* near-interface carbon interstitial in SiO<sub>2</sub>/4H-SiC(1-100), in a-SiO<sub>2</sub>, 0.6 Å from interface 2, nearest neighbours 1 O + 1 Si (q = +2) and 3 Si (q = -2): r2SCAN (remark: one site in one model; includes a wider rearrangement of the stack; its rebonding leaves an atom further out short of a bond; the defect moves or rebonds away from this site; the same calculation in HSE06 missed its lab check) U_eff (q = -1) 0.66 eV